At the r2SCAN on HSE06 geometries level, the $\mathrm{Co_{Zr}}$ defect in monoclinic ZrO$_{2}$ (P2$_{1}$/c) (charge 0, spin 5/2, about C1 symmetry, nucleus: O with 1 Co at 2.06 Å and 3 Zr at 2.13 to 2.24 Å, 2.06 Å from the atom with the most spin) shows a quadrupolar coupling constant χ of oxygen-17 of -1.94 MHz and a Voronoi atomic spin population ρ of 0.096 electrons.
At the r2SCAN on HSE06 geometries level, Sc on Mg's site next to a vacancy of O in MgO (Fm-3m) (charge 0, spin 1/2, about C2v symmetry, nucleus: O with 6 Mg at 2.09 to 2.13 Å, 3.61 Å from the atom with the most spin, mean of 4 alike) shows a quadrupolar coupling constant χ of oxygen-17 of -0.09 MHz and a Voronoi atomic spin population ρ of 0.010 electrons.
According to DD-PBE0 on HSE06 geometries, C on O's site next to Sc on Hf's site in monoclinic HfO2 (P21/c) (charge 0, spin 1/2, on the O site with 3 Hf at a mean 2.08 Å, about C1 symmetry, nucleus: O with 4 Hf at 2.11 to 2.27 Å, 2.55 Å from the atom with the most spin) (remark: the sign means little, as η is near 1) has a quadrupolar coupling constant χ of oxygen-17 of -1.08 MHz.
According to r2SCAN on HSE06 geometries, a $\mathrm{F_{O}}$-$\mathrm{F_{O}}$ pair in rutile (TiO$_{2}$) (charge 0, spin 1, about C2 symmetry, nucleus: O with 3 Ti at 1.89 to 2.03 Å, 2.03 Å from the atom with the most spin, mean of 2 alike) has a quadrupolar coupling constant χ of oxygen-17 of 1.24 MHz and a Voronoi atomic spin population ρ of 0.008 electrons.
According to r2SCAN on HSE06 geometries, Ca on Al's site next to interstitial Cu in alpha-Al2O3 (R-3c) (charge +2, spin 1, about C1 symmetry, nucleus: O with 4 Al at 1.90 to 2.14 Å and 1 Cu at 1.92 Å, 1.92 Å from the atom with the most spin) has a quadrupolar coupling constant χ of oxygen-17 of -3.06 MHz and a Voronoi atomic spin population ρ of 0.153 electrons.
According to r2SCAN on HSE06 geometries, a $\mathrm{V_{O}}$-$\mathrm{Hf_{Y}}$ pair in cubic Y$_{2}$O$_{3}$ (Ia$\bar{3}$) (charge 0, spin 1/2, on the Y site with 6 O at a mean 2.28 Å, about C1 symmetry, nucleus: O with 4 Y at 2.24 to 2.31 Å, 4.46 Å from the atom with the most spin) has a quadrupolar coupling constant χ of oxygen-17 of -0.84 MHz and a Voronoi atomic spin population ρ of 0.036 electrons.
At the r2SCAN on HSE06 geometries level, a $\mathrm{S_{O}}$-$\mathrm{F_{O}}$ pair in low quartz (SiO$_{2}$) (charge 0, spin 1/2, about C1 symmetry, nucleus: O with 2 Si at 1.62 to 1.64 Å, 1.64 Å from the atom with the most spin) (remark: this charge is never the stable one) shows a quadrupolar coupling constant χ of oxygen-17 of -4.48 MHz and a Voronoi atomic spin population ρ of 0.063 electrons.
At the r2SCAN on HSE06 geometries level, the $\mathrm{Sr_{Ga}}$ defect in monoclinic Ga$_{2}$O$_{3}$ (charge 0, spin 1/2, on the Ga site with 6 O at a mean 2.00 Å, about C1 symmetry, nucleus: O with 3 Ga at 1.86 to 2.05 Å, 2.38 Å from the atom with the most spin) (remark: a lower, rearranged state exists) shows a quadrupolar coupling constant χ of oxygen-17 of 2.93 MHz and a Voronoi atomic spin population ρ of 0.320 electrons.